Computed values

Crystal & Space group & Case & Method & Remark & Result \\
\hline
Hf2GaN & P63/mmc & +1% uniaxial strain along [1-100] & PET-OMat-S (machine-learned potential) & - & strain energy E$_s$ 0.985 meV per atom; σ$_{uniaxial}$ (tensile > 0) 2.042 GPa \\
Zn$_2$Cd$_3$Se$_3$STe & Cm, no. 8 & +1% axial strain in the [010] direction & Stillinger-Weber (force field) & - & strain energy E$_s$ 0.656 meV per atom; σ$_{uniaxial}$ (tensile > 0) 0.808 GPa \\
MoNa$_3$O$_3$F$_3$ & R3, no. 146 & -3% equibiaxial strain in (0001) & DFT (PBEsol) & - & strain energy E$_s$ 7.592 meV per atom; average in-plane stress (tensile positive) -3.114 GPa \\
beta-cristobalite SiO$_2$ & I$\bar{4}$2d, no. 122 & uniaxial strain ∥ [100]: +3%, transverse dimensions constant & DFT (r2SCAN) & - & strain energy E$_s$ 3.309 meV per atom; σ$_{uniaxial}$ (tensile > 0) 2.808 GPa \\
Nb2MoO8 & P1 & +1.6% biaxial strain in the (001) plane & DFT-LDA & - & strain energy E$_s$ 5.604 meV per atom; average in-plane stress (tensile positive) 3.997 GPa \\
ZrHf$_2$S$_6$ & Cm, no. 8 & uniaxial strain ∥ [100]: +2%, transverse dimensions constant & SOGGA & - & strain energy E$_s$ 3.264 meV per atom; σ$_{uniaxial}$ (tensile > 0) 2.524 GPa \\
half-Heusler PdScSb & - & +1.5% equibiaxial strain in (001) & PET-OMat-S (machine-learned potential) & - & strain energy E$_s$ 4.354 meV per atom; average in-plane stress (tensile positive) 2.072 GPa \\
GaInO$_3$ & Cmc2$_1$, no. 36 & +0.75% axial strain in the [100] direction & MACE-MPA-0+D3(BJ) (machine-learned potential) & - & strain energy E$_s$ 0.391 meV per atom; σ$_{uniaxial}$ (tensile > 0) 1.304 GPa \\
InK$_2$CsCl$_6$ & R3, no. 146 & -1% equibiaxial strain in (0001) & DFT (PBEsol) & - & strain energy E$_s$ 0.513 meV per atom; average in-plane stress (tensile positive) -0.243 GPa \\
Cd$_2$GeSe$_4$ & I$\bar{4}$2m, no. 121 & +0.8% equibiaxial strain in (001) & DFT (r2SCAN) & - & strain energy E$_s$ 0.278 meV per atom; average in-plane stress (tensile positive) 0.195 GPa \\
Hg$_4$CdMg$_2$S$_7$ & R3m, no. 160 & +1.5% equibiaxial strain in (0001) & r2SCAN+D4+SOC & - & strain energy E$_s$ 3.418 meV per atom; average in-plane stress (tensile positive) 1.487 GPa \\
ZrGeO$_4$ & I4$_1$/amd, no. 141 & +0.5% equibiaxial strain in (001) & PET-MAD-S 1.6 (machine-learned potential) & - & strain energy E$_s$ 0.636 meV per atom; average in-plane stress (tensile positive) 1.711 GPa \\
ZnO & F$\bar{4}$3m, no. 216 & uniaxial strain ∥ [001]: +4.5%, transverse dimensions constant & DFT (PBEsol) & - & strain energy E$_s$ 10.38 meV per atom; σ$_{uniaxial}$ (tensile > 0) 7.440 GPa \\
B$_2$Al$_4$P$_5$As & P3m1, no. 156 & +1.5% biaxial (0001) strain at constant perpendicular cell length & DFT (r2SCAN) & - & strain energy E$_s$ 5.458 meV per atom; average in-plane stress (tensile positive) 3.138 GPa \\
ZnMgO$_2$ & R3m, no. 160 & -1.5% biaxial (0001) strain at constant perpendicular cell length & rigid-ion Morse (force field) & - & strain energy E$_s$ 5.400 meV per atom; average in-plane stress (tensile positive) -5.031 GPa \\
t-Se & - & -2% equibiaxial strain in (0001) & PET-OMAD-S+D3(BJ) (machine-learned potential) & doubtful: it relaxed to a cell whose proportions differ from the given one's by over 8% & strain energy E$_s$ 2.888 meV per atom; average in-plane stress (tensile positive) -1.126 GPa \\